Computed values

| formula | case | method | remark | result |
|---|---|---|---|---|
| CH3-functionalized amorphous SiO2 (4.1 Si-CH3 per nm²) | one impact of a neutral 5 eV H atom, incident along the normal, aimed at a point 0.1 Å from the highest Si atom, on a line that passes 1.28 Å from H 1.7 Å above the top and 1.40 Å from C 0.8 Å above the top, slab at 0 K, depths below the host's highest atom, negative above it | r²SCAN molecular dynamics | one trajectory, not a mean; a learned potential made the glass | potential energy gained by the system at time 13.6 fs 3.99 eV; potential energy gained by the system at time 14.1 fs 3.64 eV; potential energy gained by the system at time 16.9 fs 0.84 eV; potential energy gained by the system at time 19.2 fs 0.30 eV; potential energy gained by the system at time 21.4 fs 0.24 eV; potential energy gained by the system at time 62.2 fs 0.24 eV |
| ZnO | defect pair of silver substituting for zinc and sodium substituting for zinc (AgZn–NaZn), charge -1, spin 1/2, about Cs symmetry, nucleus: Zn with 4 O at 1.92 to 1.97 Å, 3.27 Å from the atom with the most spin, mean of 2 alike | DD-PBE0 on HSE06 geometries | sensitive to the k-mesh; the isotropic part lacks core polarization | ⁶⁷Zn isotropic hyperfine interaction A_iso -7.02 MHz; Zn-67 anisotropic HFCC A_dip (A∥ = A_iso + 2A_dip) -0.73 MHz |
| hcp-Ru STGB (20-21)[1-210] with Ge solute | one solute atom per 0.72 nm² | RPBE | only its sign in r2SCAN was checked against measurements | Rice-Wang change in cleavage work per impurity atom (negative when embrittling), impurity at its minimum-energy site on either cleaved surface -1.30 eV |
| near-interface Si dangling bond with two O and one Si back-bonds at SiO2 on Si(110) | 1.4 Å into the amorphous SiO2 from interface 1, total charge 0, reaction: Si-F + H2O → Si-OH + HF | RPBE | one path at one site in one model; a route with other bond changes is lower; not checked against measurements | energy barrier from the initial state to the transition state 1.77 eV |